{"formula": "Nb4GaC3", "sg": "P63/mmc", "case": "neutral C vacancy", "xc": "r²SCAN", "change in total cell magnetization due to one vacancy [μB]": 0.00}
{"formula": "Mn3Al2Ge", "sg": "Cmmm, No. 65", "case": "neutral V_Mn", "xc": "r²SCAN", "change in total cell magnetization due to one vacancy [μB]": 3.32}